ZrMoS4 in Cm, #8 by GFN1-xTB (tight binding) (remark: doubtful: it relaxed to a cell whose proportions differ from the given one's by over 8%) -> minimum optical phonon frequency ω_min at the Γ point (imaginary modes negative) 96.84 cm-1
CaF2-type CoSi2 by DFT (r2SCAN) -> minimum optical phonon frequency ω_min at the Γ point (imaginary modes negative) 340.3 cm-1